Computed values

Within r2SCAN, an O atom (bonded to 2 Ga and 2 Zn; 2.23 Å from the defect) at an O vacancy holding one H (charge -1; as H on metal; the missing O was bonded to 1 Ga and 3 Zn; nearest metals Ga at 1.6 Å, Zn at 1.6 Å, Ga at 2.0 Å, Ga at 3.2 Å and Ga at 3.3 Å) in non-crystalline In–Ga–Zn oxide with [In]:[Ga]:[Zn] = 1:3:2 (remark: not checked against measurements; a learned potential made the glass; it may ionize in a larger cell; metals trap two of the electrons, and in HSE06 such forms are almost never as stable as charge +1; without the cell's charged background, about 0.2 eV higher per unit of positive charge; with the core hole its sign may differ) is found to have an initial-state O 1s core-level binding energy shift relative to the O average in the defect-free film of -0.03 eV and an initial-state O 1s core-level binding energy shift relative to the same atom in the defect-free structure of -0.08 eV.
Within CCSD(T)//ωB97X-D3(BJ), the reaction NbF5(g) + SiH4(g) → Nb(SiH3)F4(g) + HF(g) (remark: not checked against measurements; its basis overbinds saddles with such heavy atoms, so the barrier is probably too low) is found to have an enthalpy of the singlet transition state relative to the separated reactants at 298 K of 173.1 kJ mol⁻¹.
Within transition-state theory on HSE06-D3(BJ)//r²SCAN+rVV10, the reaction ethanedithiol → C2H5S2* + H* (by S-H scission; ethanedithiol = 1,2-ethanedithiol) on a-HfO2 (6.7 OH/nm²) (1.19 nm² cell, gas at 10 Pa) (remark: r2SCAN+rVV10 missed its lab check on sticking probabilities; one patch of a glass that a learned potential made; the product can fall back, so it assumes a further step that takes 1 s; with estimated vibrations) is found to have a log10 of the site-normalised net rate (s⁻¹) at 150 °C, parallel reactions not considered of -3.4, a log10 of the site-normalised net rate (s⁻¹) at 250 °C, parallel reactions not considered of -3.6, a log10 of the site-normalised net rate (s⁻¹) at 350 °C, parallel reactions not considered of -5.2 and a log10 of the site-normalised net rate (s⁻¹) at 450 °C, parallel reactions not considered of -6.3.
The complex formed by a P dopant on a Si site and a H interstitial in 4H-silicon carbide (P63mc) (4H polytype, charge +1, spin 1/2, on the hexagonal site of Si, about C3v symmetry, nucleus: C with 1 H at 1.09 Å and 3 Si at 1.86 Å, 2.84 Å from the atom with the most spin) was studied in r²SCAN on HSE06 geometries (remark: this charge is never the stable one), where its atomic spin population (Voronoi partitioning) equals 0.047 electrons.
CH3CCH adsorbed on Si-terminated NbSi2(10-12) was studied in rev-vdW-DF2, where its ΔZPE of adsorption equals 0.07 eV, its net atoms-in-molecules (AIM) charge of the adsorbate equals -1.56 e, its Δφ on adsorption at 1.53 nm² per adsorbate equals -0.32 eV and its highest harmonic vibrational frequency of the adsorbate equals 2995 1/cm.
An O atom (bonded to 1 Ga and 3 Zn; 3.17 Å from the defect) at an O vacancy holding two H (charge +2; as one H on metal and a hydroxyl; the missing O was bonded to 1 Ga and 3 Zn; nearest metals Ga at 1.8 Å, Zn at 2.1 Å, Zn at 2.3 Å, Zn at 2.8 Å and Zn at 3.3 Å) in non-crystalline In–Ga–Zn oxide with [In]:[Ga]:[Zn] = 1:3:6 was studied in HSE06 on r²SCAN geometries (remark: such values missed their lab check; a learned potential made the glass; the structure isn't a minimum in HSE06), where its ¹⁷O quadrupolar coupling constant C_Q equals -2.83 MHz.
an adsorbed selenium atom on freestanding single-layer WSe2 (2H phase) under a biaxial tensile strain of 2% was studied in HSE06 (remark: not checked against measurements), where its formation energy in the neutral charge state (μ_Se from bulk Se) equals 1.40 eV, its energy of formation when neutral, tungsten-rich environment equals 2.36 eV and its energy of formation when neutral, selenium-rich environment equals 1.40 eV.
Within B3LYP-D4/C-PCM, the first transition state in the aqueous cleavage of the Si-C bond of Si(OH)3-CH(SiH3)2 (a cluster model of SiC or SiCO) by F⁻ (3 further explicit waters, etchant at 1 mol/L, associative path; at this point: Si-F forms) is found to have a Si(central)–C(leaving) bond length of 1.872 Å, an imaginary-mode frequency ν_i (magnitude) of 120 1/cm, a Si-F distance (forming bond) of 2.133 Å and an angle between the forming bond and the leaving-group bond of 85 °.
Within LDA, perovskite SrZrO3 with 4 Sr replaced by Ca in a supercell of 8 formula units (one quasi-random cell, stress-free) (remark: not checked against measurements; the perovskite cell's tilts and polarity may come from its cation order) is found to have an energy measured from the phase-separated perovskites 0.5 SrZrO3 + 0.5 CaZrO3 of 51.9 meV per formula unit.
Within transition-state theory on rev-vdW-DF2//r²SCAN+rVV10, the reaction RuO4 → RuO3* + O* at a full inhibitor layer of pyrrole (bound by pyrrole → C4H4N* + ½ H2; 3.9 per nm²), less one molecule per cell, on clean TiN(100) surface (1.78 nm² cell, gas at 10 Pa) (remark: not checked against measurements; an unconfirmed saddle; other bonds change too; the inhibitors move aside, over an unknown barrier; with estimated vibrations) is found to have a log10 of the site-normalised net rate (s⁻¹) at 150 °C, parallel reactions not considered of 4.3, a log10 of the site-normalised net rate (s⁻¹) at 250 °C, parallel reactions not considered of 4.3 and a log10 of the site-normalised net rate (s⁻¹) at 350 °C, parallel reactions not considered of 4.2.
the H interstitial at the (211) twin boundary of C11b-type MoSi2 (one solute atom per 0.85 nm²) was studied in PBEsol (remark: not checked against measurements), where its ground-state-site segregation energy from an interstitial site in bulk MoSi2 (negative if energetically favourable) equals -0.78 eV.
Within RPBE + a Boltzmann size-effect model, beta-MgPd3 (Pm-3m) (averaged over orientations, single crystal with fully diffuse surfaces) (remark: not checked against measurements; its bulk resistivity comes from a calculation that missed its lab check) is found to have an electrical resistivity as a 5 nm thin film at 295 K of 19.2 micro-ohm cm, an electrical resistivity as a 10 nm thin film at 295 K of 14.6 micro-ohm cm, an electrical resistivity as a 20 nm thin film at 295 K of 12.0 micro-ohm cm and an electrical resistivity as a 50 nm thin film at 295 K of 10.4 micro-ohm cm.
Interstitial Ga in β-Ga2O3 (C2/m) (net spin 0 μB at charge +3 and 1 μB at charge +2) was studied in HISS (remark: one charge is never the lowest (negative U); from an extrapolated curve; such barriers missed their lab check, and real ones can be far lower), where its classical activation energy for electron capture at charge +3, from the CC diagram equals 0.06 eV and its electron capture barrier from Marcus theory (initial charge state +3) equals 0.08 eV.
InP (F-43m) with Si on 3.7% of the P sites (7.3×10²⁰ cm⁻³) (periodic array of neutral dopants, at the undoped r2SCAN+rVV10 lattice, no spin-orbit coupling) was studied in r2SCAN (remark: not checked against measurements), where its free-hole count per dopant equals 1.
Zn and Ti co-doped wurtzite AlN (16.7% and 16.7% of cation sites, respectively) ((0001) film at 0% biaxial strain, one quasi-random Al32Zn8Ti8N48 cell) was studied in PBEsol (remark: not checked against measurements), where its ε_11^S (static, ⊥ c) equals 10.58 and its static dielectric constant parallel to c at constant strain, ε_∥^S equals 13.28.
C in place of one Co atom 0.2 Å below the Al/Co-terminated CoAl(110) surface (C relaxes off the site) was studied in r²SCAN+rVV10 on rescaled rev-vdW-DF2 geometries (remark: the same calculation in rev-vdW-DF2 missed its lab check on pure metals; the slab may have a lower magnetic state), where its substitution energy with C referenced to gas-phase CH4 minus 2 H2 and Co to ferromagnetic bulk Co equals 3.38 eV and its seg. energy (ref. like site at depth 4.1 Å, negative favors this site) equals -2.39 eV.